According to r2SCAN on HSE06 geometries, Cl on O's site next to N on O's site in monoclinic ZrO2 (P21/c) (charge +1, spin 1/2, on the O site with 3 Zr at a mean 2.09 Å and the O site with 3 Zr at a mean 2.09 Å, about C1 symmetry, nucleus: Zr with 6 O at 2.06 to 2.30 Å and 1 N at 2.16 Å, 2.16 Å from the atom with the most spin) (remark: this charge is never the stable one; the isotropic part lacks core polarization; in a test radical the isotropic part was over 25% off the all-electron value) has an anisotropic component (A∥ − A_iso)/2 of the ⁹¹Zr hyperfine tensor of -1.72 MHz.